crystal  space group  system  method  remark  result
LaPt5Sn2  Immm  -  r²SCAN  -  absorption of a small sphere in water (400 to 700 nm) 19 μm²/μm³; absorption of a small sphere in water (700 to 1350 nm) 5.1 μm²/μm³
Zr2WRu5B2  P4/mbm  -  r²SCAN  -  plasma frequency 2.33 eV; rms Fermi velocity 3.66 ×10⁵ m/s; resistivity times mean free path 36.7 ×10⁻¹⁶ Ω m²; lowest plasma frequency 2.07 eV; highest plasma frequency 2.77 eV; resistivity times mean free path along best axis 25.9 ×10⁻¹⁶ Ω m²
Ba<sub>3</sub>Cu<sub>2</sub>Al<sub>2</sub>F<sub>16</sub>  P2<sub>1</sub>, no. 4  -  r²SCAN+U  -  mean Bader charge (Ba) 1.77 e; mean Bader charge (Cu) 1.43 e; mean Bader charge (Al) 2.63 e; mean Bader charge (F) -0.84 e
Co<sub>5</sub>NiAl<sub>6</sub>  Cmmm, no. 65  -  r²SCAN  -  bulk modulus 178 GPa
Na<sub>2</sub>HgCl<sub>4</sub>  Cmmm, no. 65  -  r²SCAN+rVV10  -  electron mass (along c) 0.49 m_e; electron mass (along b) 0.57 m_e; electron mass (along a) 0.58 m_e
Sc3ZnGa2  P-3m1  -  r²SCAN  metallic, and in good metals electrons carry most of the heat  bulk over shear modulus 1.82; longitudinal sound speed 5.38 km/s; transverse sound speed 3.03 km/s; mean sound speed 3.38 km/s; Debye temperature 380 K; minimum lattice thermal conductivity 0.91 W/(m K)
C<sub>4</sub>H<sub>6</sub>CdO<sub>6</sub>  P-1, no. 2  -  r²SCAN+rVV10  -  hole mass (at 19° from b) 6.1 m_e; hole mass (at 23° from [10−1]) 6.6 m_e; hole mass (at 27° from the normal to the bc plane) 19 m_e
Ta<sub>2</sub>FePtSn<sub>2</sub>  I-42d, no. 122  -  r²SCAN with spin–orbit coupling  -  valence spin splitting 28 meV; valence spin splitting coefficient α 0.17 eV Å; conduction spin splitting 0.00 meV
LaTeCl  P4/nmm, no. 129  -  r²SCAN+rVV10  -  hole mass (in the ab plane) 1.3 m_e; hole mass (along c) 0.63 m_e
Ca3Pd4Si2  C2/m  -  r²SCAN  -  unscreened plasma energy of free electrons 3.77 eV; least unscreened plasma energy over polarisations 2.07 eV; lowest plasmon 12.19 eV; plasmonic quality −ε1/ε2 at 633 nm 0.24; sunlight absorbed by an opaque piece 42 %; daylight through a 10 nm film 37 %
RbNa<sub>2</sub>CuS<sub>2</sub>  I4/mmm, no. 139  -  r²SCAN+rVV10  -  electrons per atom (filled shells, Rb 4p) 6.0; band centre from the valence band top (filled shells, Rb 4p) -11.36 eV; electrons per atom (filled shells, Cu 3d) 9.7; band centre from the valence band top (filled shells, Cu 3d) -1.54 eV; electrons per atom (filled shells, S 3p) 5.3; band centre from the valence band top (filled shells, S 3p) -1.90 eV
PrNi<sub>2</sub>Sb<sub>2</sub>  I4/mmm, no. 139  -  r²SCAN  -  quadrupole coupling size (Sb) 275 MHz; highest NQR line (Sb) 82.4 MHz
YCuAg<sub>2</sub>  Cmcm, no. 63  -  r²SCAN  -  unscreened plasma energy of free electrons 4.75 eV; least unscreened plasma energy over polarisations 3.29 eV; lowest plasmon 10.19 eV; plasmonic quality −ε1/ε2 at 633 nm 0.51; sunlight absorbed by an opaque piece 37 %; daylight through a 10 nm film 34 %
FeCo<sub>2</sub>InC  P4/mmm, no. 123  -  r²SCAN  -  site moments (Fe) 2.16 μB; site moments (Co) 1.02 μB; site moments (In) -0.06 μB; site moments (C) -0.04 μB
Ca<sub>5</sub>MgGa<sub>6</sub>  Immm, no. 71  -  r²SCAN  -  formation energy -0.4 eV/atom
BaZnGa<sub>2</sub>Si  Imm2, no. 44  -  r²SCAN  -  formation energy -0.4 eV/atom
PdPtSb  Pnma  -  r²SCAN  -  field gradient Vzz (Pd) 3.31 ×10²¹ V/m²; field gradient's asymmetry (Pd) 0.52; quadrupole coupling size (Pd) 52.8 MHz; highest NQR line (Pd) 15.1 MHz; field gradient Vzz (Sb) 17.5 ×10²¹ V/m²; field gradient's asymmetry (Sb) 0.19
SrCu<sub>5</sub>Ga<sub>2</sub>  Immm, no. 71  -  r²SCAN  -  permittivity at 633 nm (ε1) -19; permittivity at 633 nm (ε2) 9.0
CrRu<sub>4</sub>Ga<sub>3</sub>  I4/mmm, no. 139  -  r²SCAN  -  magnetisation 0.15 T; spin polarisation at Fermi level 49 %
ScOF  Pmmn, no. 59  -  r²SCAN+rVV10  -  mean Bader basin volume (Sc) 8.4 Å³; mean Bader basin volume (O) 12.9 Å³; mean Bader basin volume (F) 13.1 Å³
HfZrTi  P-6m2, no. 187  -  r²SCAN  -  absorption of a small sphere in water (400 to 700 nm) 12 μm²/μm³; absorption of a small sphere in water (700 to 1350 nm) 4.3 μm²/μm³
Cs<sub>4</sub>CaSn<sub>3</sub>Br<sub>12</sub>  Im-3m, no. 229  -  r²SCAN+rVV10  -  nearest neighbours (Ca–Br) 2.84 Å; nearest neighbours (Sn–Br) 2.88 Å; nearest neighbours (Cs–Br) 4.07 Å
BaRh<sub>2</sub>B<sub>2</sub>  I4/mmm, no. 139  -  r²SCAN  -  absorption of a small sphere in water (400 to 700 nm) 16 μm²/μm³; absorption of a small sphere in water (700 to 1350 nm) 8.3 μm²/μm³
Ag<sub>2</sub>BeSnSe<sub>4</sub>  I-42m, no. 121  -  r²SCAN+rVV10  -  gap slope with pressure 21.7 meV/GPa; calculated gap slope with log volume -1.29 eV; calculated least direct gap slope with log volume -1.29 eV; hydrostatic bulk modulus 59.2 GPa
La<sub>5</sub>CoRe<sub>3</sub>O<sub>16</sub>  P-1, no. 2  -  r²SCAN+U  -  formation energy -2.9 eV/atom
SrMgBe<sub>2</sub>H<sub>8</sub>  P-3, no. 147  -  r²SCAN  -  quadrupole coupling size (Mg) 4.41 MHz; highest NQR line (Mg) 1.32 MHz; field gradient Vzz (Be) 0.033 ×10²¹ V/m²; field gradient's asymmetry (Be) 0.00; quadrupole coupling size (Be) 0.042 MHz; highest NQR line (Be) 0.021 MHz
SrY<sub>2</sub>Sn<sub>2</sub>  P4/mbm, no. 127  tin-119 Mössbauer spectra  r²SCAN  -  isomer shift against CaSnO3 or SnO2 (Sn) 1.84 mm/s; quadrupole splitting (Sn) -1.44 mm/s; field gradient Vzz (Sn) 17.3 ×10²¹ V/m²; field gradient's asymmetry (Sn) 0.20
Ru<sub>5</sub>GaAl<sub>6</sub>  Immm, no. 71  -  r²SCAN  -  nearest neighbours (Ru–Al) 2.50 Å; nearest neighbours (Ga–Al) 2.73 Å
Rb<sub>3</sub>I<sub>2</sub>Br  P-3m1, no. 164  -  r²SCAN+rVV10 shifted to the HSE06 gap  -  refractive index at long wavelengths 1.67; electronic permittivity 2.80; refractive index at 589 nm 1.70; birefringence at long wavelengths 0.003; birefringence at 589 nm 0.003; Abbe number 30
C<sub>7</sub>H<sub>19</sub>Cl<sub>2</sub>N<sub>3</sub>OPtS  Cc, no. 9  -  r²SCAN+rVV10  -  volume 11 Å³/atom
BaMn<sub>3</sub>(P<sub>2</sub>O<sub>7</sub>)<sub>2</sub>  P2<sub>1</sub>/c, no. 14  -  r²SCAN+U  -  magnetisation 0.21 T
Ti10Ge3Sb3  P-62m  -  r²SCAN  -  plasma frequency 2.11 eV; rms Fermi velocity 2.09 ×10⁵ m/s; resistivity times mean free path 25.4 ×10⁻¹⁶ Ω m²; lowest plasma frequency 1.55 eV; highest plasma frequency 2.93 eV; resistivity times mean free path along best axis 14.3 ×10⁻¹⁶ Ω m²